clean stepped Si(001)-2×1 with rebonded SB steps, reaction SiH2(g) → SiH2* (addition to dangling bonds; the Si atom bridges the two sites) at the two atoms of the upper terrace's last dimer (bare Si and bare Si), 4.73 nm² surface cell
functional: r2SCAN+rVV10
remark: the steps were kept buckled, though a level form with spins is lower in some methods
length of the new Si-Si bond in the product (shorter of two): 2.33 Å
length of the new Si-Si bond in the product (longer of two): 2.33 Å